First-principles data

Formula; System; Functional; Remark; Result
amorphous Ga-Zn-O with Ga:Zn = 5:1; "Ga atom (bonded to 4 O; 2.99 Å from the defect) at an O vacancy (charge 0; the missing O was bonded to 3 Ga; nearest metals Ga at 1.5 Å, Ga at 1.7 Å, Ga at 2.9 Å, Ga at 3.0 Å and Zn at 3.5 Å)"; LAK on r²SCAN geometries; "such values missed their lab check; a learned potential made the glass; the sign means little, as η is near 1"; ⁷¹Ga quadrupolar coupling constant C_Q 15.5 MHz
amorphous Ga2O3 (a-Ga2O3); "Ga atom (bonded to 5 O; 3.71 Å from the defect) at an O vacancy holding one H (charge -1; as H on metal; the missing O was bonded to 3 Ga; nearest metals Ga at 1.7 Å, Ga at 1.7 Å, Ga at 2.0 Å, Ga at 3.3 Å and Ga at 3.3 Å)"; r2SCAN meta-GGA; "such values missed their lab check; a learned potential made the glass; metals trap two of the electrons"; "⁷¹Ga quadrupolar coupling constant C_Q 19.8 MHz; quadrupolar asymmetry parameter ηQ 0.70"
amorphous oxide with a metal composition of In:Ga:Zn = 1:4:1; "Ga atom (bonded to 4 O; 3.95 Å from the defect) at an O vacancy (charge +2; the missing O was bonded to 2 Ga and 1 Zn; nearest metals Ga at 2.3 Å, Zn at 2.4 Å, Ga at 2.6 Å, Ga at 3.5 Å and Ga at 3.6 Å)"; r2SCAN meta-GGA; "such values missed their lab check; a learned potential made the glass"; "⁷¹Ga quadrupolar coupling constant C_Q -21.2 MHz; quadrupolar asymmetry parameter ηQ 0.52"
amorphous Ga-Zn-O with Ga:Zn = 1:1; Ga atom (bonded to 4 O at 1.84 to 1.94 Å), defect-free, melt-quenched sample 7; r2SCAN meta-GGA; "such values missed their lab check; a learned potential made the glass"; "⁷¹Ga quadrupolar coupling constant C_Q 24.5 MHz; quadrupolar asymmetry parameter ηQ 0.24"